DFT results

r²SCAN, an upper bound gives Ca2 Cl6 Li1 Na1 (R3) a depth of the polar well of 32.2 meV per atom and a barrier to reversing the polarisation of 32.2 meV per atom. BEEF-vdW, an upper bound predicts that lithium hexafluoroaluminate (R3) has a depth of the polar well of 8.9 meV per atom and a barrier to reversing the polarisation of 17.3 meV per atom. r²SCAN predicts that scandium oxyhydroxide (R3m) has a depth of the polar well of 31.9 meV per atom and a barrier to reversing the polarisation of 31.9 meV per atom.